Calculated properties

rhombohedral BaLaNO (R3m)
functional: GGA-PBEsol
lowest q = 0 optical phonon frequency ν_opt (minus sign if imaginary): 52.72 1/cm

β-vanadia, +2.4% biaxial strain in the (001) plane, other dimensions held
functional: r2SCAN+D3(BJ)
avg. NN distance rNN: 1.700 Å
smallest first-neighbour distance of oxygen: 1.561 Å
maximum first-shell O–neighbour separation r_max: 1.903 Å

cubic WMo2Cr (F-43m), -1.5% biaxial strain in the (001) plane
functional: GGA-PBEsol
volume per atom: 14.2 Å3/atom

tetragonal Cs5CuO2Te (P4/mmm), at 1.5 GPa
functional: TPSSh
computed bandgap energy: 1.82 eV

tetragonal gallium orthoarsenate (GaAsO4) (I-4)
functional: r²SCAN
harmonic mean of the directional hole effective masses: 3.521 m0
Voigt–Reuss–Hill shear modulus: 15.39 GPa
VRH Young's modulus: 38.33 GPa
elastic modulus C11: 52.83 GPa
elastic modulus C12: -3.27 GPa

tetragonal Ni2Au (I4/mmm)
functional: PBEsol+DMFT
maximum long-time d-shell magnetic moment in the paramagnetic phase: 0.405 Bohr magnetons
largest instantaneous d-shell moment m_inst: 1.029 Bohr magnetons
m*/m_band: 2.732

orthorhombic In2Al2GaP4As (Imm2)
functional: r²SCAN
lattice parameter along the a axis: 4.013 Å
unit-cell edge length b: 20.02 Å
c: 5.692 Å
calculated density: 4.010 g/cm³
avg. NN distance rNN: 2.412 Å

Cu2CdSnSe3Te (Cm), -1% biaxial strain in the (010) plane
functional: r²SCAN
remark: doubtful: the gap is so narrow that the bands may be crossed or inverted
computed bandgap energy: 0.02 eV

monoclinic MoTlOCl4 (C2), -0.75% biaxial strain in the (100) plane
functional: rVV10
maximum atom-resolved spin moment: 0.458 Bohr magnetons
strain energy: 0.399 meV/atom
mean in-plane stress (negative in compression): -0.362 GPa

LiHfRhSi (F-43m)
functional: LDA
remark: doubtful
average electron effective mass: 0.90 m0

rhombohedral LaYSiSe (R3m)
functional: HISS
density of states within about 0.2 eV of the Fermi energy: 0.120 states/eV per atom

trigonal HfSiC2 (P3m1)
functional: GGA-PBEsol
lowest q = 0 optical phonon frequency ν_opt (minus sign if imaginary): 160.9 1/cm
ε∞ (isotropic average): 11.84
long-wavelength index of refraction (isotropic average): 3.442

orthorhombic Cd2Zn3S2Se3 (Imm2), -1.5% uniaxial strain along [010]
functional: r²SCAN
lattice parameter along the a axis: 4.029 Å
unit-cell edge length b: 3.988 Å
c: 29.27 Å
calculated density: 5.098 g/cm³
avg. NN distance rNN: 2.459 Å
smallest first-neighbour distance of sulfur: 2.365 Å

Nb3Ru2Mo4 (P-3m1)
functional: GGA-PBEsol
lowest q = 0 optical phonon frequency ν_opt (minus sign if imaginary): 114.1 1/cm
e-ph resistivity at 300 K (I ∥ ab): 47.19 μΩ·cm
c-axis electron-phonon resistivity at 300 K: 29.65 μΩ·cm
electron-phonon interaction constant lambda: 0.917
electron mean free path at 300 K: 2.529 nm

orthorhombic Pb6SSe3Te2 (Pmm2)
functional: SOGGA
volume per atom: 29.1 Å3/atom

tetragonal PtAuAl4 (P4/mmm)
functional: PET-MAD-S 1.6 (machine-learned potential)
volume per atom: 17.7 Å3/atom